crystal	symmetry	theory	remark	net magnetic moment μ [μB/atom]	expt.
SnCu4O4	P2/c, no. 13	r2SCAN+rVV10	-	0.00	-
GaTiO6As	P-1, no. 2	r2SCAN+rVV10	-	0.00	-
HfMn4	I4/m	r2SCAN meta-GGA	-	0.00	-
PtNiCo2	Ama2, no. 40	r2SCAN meta-GGA	-	1.29	-
MnVLu2C3	Cm, no. 8	r2SCAN meta-GGA	-	0.00	-
Ag2Ge2RuS5	Amm2, no. 38	r2SCAN+rVV10	-	0.00	-
Fe3RuO6	Ia-3	r2SCAN+U	the magnetic order is undecided	0.00	-
NbSc2LaS6	C2/m, no. 12	r2SCAN+rVV10	-	0.00	-
IrY2Ge2	C2/m, no. 12	r2SCAN meta-GGA	-	0.00	-
TiO2(H)	-	r2SCAN meta-GGA	-	0.00	-
Fe2PdS4	I4/m	r2SCAN+rVV10	-	0.00	-
CoMnB	Pnma, no. 62	r2SCAN meta-GGA	-	1.51	-
Co2PdBi	Pmc21	r2SCAN+rVV10	the magnetic order is undecided	0.89	-
SnGaV2	Fm-3m, no. 225	r2SCAN meta-GGA	-	0.00	-
Ni2Fe3	C2/m, no. 12	GGA-PBEsol	-	1.76	Fe0.6Ni0.4 (alloy, Fm-3m): saturation moment per atom = 1.82 μB
GaPtSi2	I4/mmm, no. 139	r2SCAN meta-GGA	-	0.00	-
Co8Mn3Si5	Pm-3m, no. 221	r2SCAN meta-GGA	-	1.06	-
TiInO3	P2_1/c, no. 14	r2SCAN+U	-	0.00	-
CoAl2Mo8S20	P-3m1	GGA-PBEsol	-	0.00	-
Ga2RhV	R-3m, no. 166	r2SCAN meta-GGA	-	0.00	-
RuAl2O6	Pbcn, no. 60	r2SCAN meta-GGA	the magnetic order is undecided	0.00	-
Al2Fe2YLaSr2O11	P4/mmm, no. 123	r2SCAN+U	-	0.00	-
Mn2SiO6	Pnnm, no. 58	HSE06 hybrid DFT	-	0.00	-
Co2O(PO4)	P4122	r2SCAN meta-GGA	-	0.00	-